Simulation summary

PbFe2O4 in Cc, +0.75% shear deformation between [010] and [001]; CHGNet 0.3.0 (machine-learned potential); energy relative to the unstrained cell: 0.040 meV/atom; shear stress: 0.096 GPa
CrB-type HfAl in Cmcm; PET-OMAD-S (machine-learned potential); volume: 18.5 Å³ per atom
ordered Hf0.5Zr0.25Ti0.25O2 in Pmm2; PBEsol; formation energy: -3.44 eV per atom
Al2SbP in P-4m2; PBE; density: 3.407 g/cm³; mean distance to the nearest neighbour: 2.494 Å; lattice constant a: 4.140 Å; lattice constant c: 5.879 Å; mean distance from the P site to its 4 nearest neighbours: 2.445 Å